First-principles data

With r2SCAN meta-GGA, we obtain for SrY2H4O2 [I4/mmm, No. 139] (remark: or more) an effective electron mass m_n* in the direction of largest mass of 50 m₀. Calculations on LiSrYH4F2 [I4mm] with r2SCAN meta-GGA (remark: or more) yield an effective electron mass m_n* in the direction of largest mass of 50 m₀. With r2SCAN+rVV10, we obtain for Bi2HfO4S [P2_1/c, No. 14] (remark: or more) an effective electron mass m_n* in the direction of largest mass of 50 m₀ and a hole effective mass in the heaviest direction of 50 m₀.